{"formula": "Hg1 Sc2 Se2 Te2", "sg": "#160", "case": "with the lattice vectors of Sc2HgS2Te2", "xc": "PBE+D3(BJ)", "avg. NN distance rNN [Å]": 2.673, "average Se-site bond length (first coordination sphere) [Å]": 2.637}
{"formula": "VS2", "case": "sheet", "xc": "DFT-PBE", "largest single-site spin moment (m_max) [μB]": 0.850, "density of states N(E) averaged over approximately EF ± 0.2 eV [states/eV per atom]": 0.297, "near-EF spin polarization [%]": -13.99}